| crystal | symmetry | system | theory | result |
|---|---|---|---|---|
| trigonal CoNi₄Cu₃ | P3m1 | - | GGA-PBEsol | lattice constant a 2.465 Å; lattice constant c 16.31 Å; density 9.370 g/cm³; mean distance to the nearest neighbour 2.447 Å; shortest distance between two atoms 2.418 Å |
| ZnGa4As4S | R3m | (11-20) surface, 6.0 Å film | r²SCAN | surface energy 0.71 J/m2 |
| orthorhombic BaCu₂P₂ | Cmme | As_P (4-fold site), 1 out of 12 | HSE | density of states within about 0.4 eV of the Fermi level 0.287 states/eV per atom |
| Nb2Mo2O11 | R-3m | - | rVV10 | shear modulus (Hill average) 26.57 GPa; Young's modulus (Hill average) 67.51 GPa; elastic constant C11 145.2 GPa; elastic constant C12 68.28 GPa; elastic constant C13 28.46 GPa |